DFT results

| compound | symmetry | case | method | calculated bandgap [eV] |
|---|---|---|---|---|
| In4P2AsSb | P3m1 | (11-20) surface, 4.3 Å film | HSE | 2.4 |